trigonal LaAgCdSb2 (No. 156), strained +4.5% in shear between [11-20] and [1-100] by HSE -> lowest zone-center optical phonon frequency (negative if imaginary) 44.90 cm-1
tetragonal V3Mo2 (No. 139) by GGA-PBEsol -> lowest zone-center optical phonon frequency (negative if imaginary) 96.48 cm-1, basal-plane ρe-ph at 300 K 9.146 micro-ohm cm, phonon-induced electrical resistivity in the c direction at 300 K 12.94 micro-ohm cm, λep 0.636, electron MFP at 300 K 6.532 nm